Computed values

[RPBE//rev-vdW-DF2] surface reaction HCOOH(ads) + O(ads) → HCOO(ads) + OH(ads) on W(110): Ea relative to separately adsorbed reactants = 0.47 eV
[rev-vdW-DF2] MoOCl3* + AlH2* → AlH2Cl* + MoOCl2* on Mo(110) (remark: this method missed its lab check; only an estimate, as no saddle converged; further bonds break past the saddle): Ea relative to separately adsorbed reactants = 0.99 eV
[optB88-vdW//rev-vdW-DF2] the reaction hfac* + CH3OH* → Hhfac* + CH3O* on Ru(0001), Hhfac: hexafluoroacetylacetone (enol), hfac: hexafluoroacetylacetonate (remark: the same calculation in rev-vdW-DF2 missed its lab check; a lower minimum lies just before the saddle): Ea relative to separately adsorbed reactants = 0.03 eV
[rev-vdW-DF2] reaction Rh(chd)* + O* → Rh* + cyclo[CH(O)CHCH2CH2CHCH]* on Rh(211), chd: 1,3-cyclohexadiene (remark: this method missed its lab check; the barrier may be too low, as DFT didn't follow the whole path): Ea relative to separately adsorbed reactants = 2.63 eV
[optB88-vdW//rev-vdW-DF2] surface reaction CHCHCHCHCHO(ads) + O(ads) → CHCHCHCCHO(ads) + OH(ads) on Ir(111) (remark: the same calculation in rev-vdW-DF2 missed its lab check): Ea relative to separately adsorbed reactants = 1.21 eV
[r²SCAN+rVV10//rev-vdW-DF2] surface reaction MoI4* + Si* → MoI3* + SiI* on the Si-terminated (112) surface of tetragonal MoSi2 (remark: the same calculation in rev-vdW-DF2 missed its lab check; a lower path, on which other bonds change too, may exist): Ea relative to separately adsorbed reactants = 1.22 eV
[rev-vdW-DF2] the reaction Al(C2H5)3Cl* + TiCpCl2* → Ti(C2H5)CpCl2* + Al(C2H5)2Cl* on Al-terminated γ-TiAl(110) (remark: this method missed its lab check; a lower path, on which other bonds change too, may exist; only an estimate, as no saddle converged; further bonds break past the saddle): Ea relative to separately adsorbed reactants = 1.42 eV
[optB88-vdW//rev-vdW-DF2] the reaction RuCl2* + H* → RuCl* + HCl* on Al-terminated RuAl(100) (remark: the same calculation in rev-vdW-DF2 missed its lab check; only an estimate, as no saddle converged): Ea relative to separately adsorbed reactants = 1.60 eV